{"compound": "magnesium substituted for aluminum or gallium at the interface between Al0.5Ga0.5As and the GaAs(001) substrate", "system": "1.56×10¹⁴ atoms/cm²", "method": "r2SCAN meta-GGA", "relative energy (Ga site in bulk-like GaAs vs. main interface site) [eV]": -0.01, "energy change on moving the impurity from the main interface site to the gallium site in the eighth atomic layer of GaAs [eV]": 0.00, "relative energy E_rel at the gallium site in the 4th atomic plane of GaAs (main interface site as reference) [eV]": 0.02, "energy for Ga-site substitution in the second GaAs atomic layer with respect to the main interfacial site [eV]": 0.02, "E(Al site, 1st atomic layer of Al0.5Ga0.5As) − E(main interface site) [eV]": 0.03, "E(Ga site, 1st atomic layer of Al0.5Ga0.5As) − E(main interface site) [eV]": 0.00}
{"compound": "Ru2B3 on a GaN(0001) substrate", "method": "r2SCAN with HSE06 band edges", "remark": "this method failed its lab check", "Schottky barrier Φn [eV]": 1.79, "Schottky barrier Φp [eV]": 1.36}
{"compound": "TaB2(10-12) (P6/mmm)/Ba2PdF6(100) (Cmce) contact", "method": "r2SCAN+rVV10 with HSE06 band edges", "remark": "this method failed a lab check: a barrier's change between two metals on one substrate", "Schottky barrier Φn [eV]": 1.13, "Schottky barrier Φp [eV]": 2.90}
{"compound": "CdSiAs2(101) (I-42d) with a MgSiAs2(101) (I-42d) overlayer, coincidence cell 3", "method": "r2SCAN+rVV10 with dielectric-dependent hybrid r2SCAN band edges", "remark": "not checked against measurements", "valence-band offset (film minus the substrate) [eV]": -0.45, "conduction-band offset (film minus the substrate) [eV]": -0.01}
{"compound": "GaN with an a-Sm0.9Nb0.1O1.16N0.29 overlayer", "method": "r2SCAN with hybrid band edges", "remark": "a learned potential made the glass; this method failed a lab check: barrier for electrons; 4f levels left out", "electron barrier height [eV]": 1.345}
{"compound": "α-FeSi2 on a Si(001) substrate, with interfacial Zn", "method": "r2SCAN meta-GGA", "interfacial energy per unit area (γ_int) [J/m²]": 1.20}
{"compound": "Mo3Ga/a-Al2O3", "method": "r2SCAN meta-GGA", "remark": "a learned potential made the glass; this method failed a lab check: effective work function on HfO₂", "effective gate work function φm,eff [eV]": 4.157}
{"compound": "InAs with an a-B0.8Mg0.2O1.4 overlayer", "method": "dielectric-dependent PBE0", "remark": "a learned potential made the glass; this method failed its lab check", "computed Eg of the dielectric [eV]": 8.943}
{"compound": "largely disordered Tl/a-HfSiO4, interfacial oxygen 2 nm⁻²", "method": "r2SCAN meta-GGA", "remark": "a learned potential made the glass; this method failed its lab check", "effective gate work function φm,eff [eV]": 4.900}
{"compound": "PdCoO2 on an InGaP2(110) substrate", "method": "r2SCAN with HSE06 band edges", "remark": "this method failed a lab check: a barrier's change between two contacts on one III–V crystal; this method failed a lab check: a barrier's change between two nitrides or other such compounds on Si or Ge", "Schottky barrier Φn [eV]": 0.80, "Schottky barrier Φp [eV]": 0.94}
{"compound": "Al0.875Ga0.125As0.1875Sb0.8125–In0.1875Al0.125Ga0.6875Sb heterointerface, pseudomorphic on GaSb(110)", "method": "HSE06+SOC", "conduction-band offset (second layer minus the first layer) [eV]": -0.308, "valence-band offset (first layer minus the second layer) [eV]": -0.509, "computed Eg(first layer) [eV]": 1.443, "computed Eg(second layer) [eV]": 0.627}
{"compound": "4H-SiC with an a-Hf0.8La0.2O1.38N0.35 overlayer", "method": "r2SCAN meta-GGA", "remark": "a learned potential made the glass", "mass density of the insulator [g cm⁻³]": 8.506, "insulator ε∞": 4.620}
{"compound": "Tb on a GaAs(001) substrate", "method": "r2SCAN with HSE06 band edges", "remark": "this method failed a lab check: a barrier's change between two contacts on one III–V crystal; this method failed a lab check: a barrier's change between two nitrides or other such compounds on Si or Ge; 4f levels left out", "Schottky barrier Φn [eV]": 0.09, "Schottky barrier Φp [eV]": 1.14, "experiment": "Tb on GaAs: Schottky barrier for electrons = 0.84 eV (single crystal, (100) face, n-type, I-V)"}
{"compound": "HfN(100) (Fm-3m)/Si2CN4(100) (Aea2) stack", "method": "r2SCAN+rVV10", "remark": "this method failed a lab check: work of separation", "W_sep [J/m²]": 1.93}
{"compound": "Co(111) (Fm-3m)/K2S(111) (Fm-3m) stack", "method": "r2SCAN+rVV10", "remark": "this method failed a lab check: work of separation", "W_sep [J/m²]": 0.41}
{"compound": "Rh2Si on a Si(001) substrate, with interfacial Zn", "method": "r2SCAN with HSE06 band edges", "remark": "this method failed its lab check", "Schottky barrier Φn [eV]": 0.62, "Schottky barrier Φp [eV]": 0.50}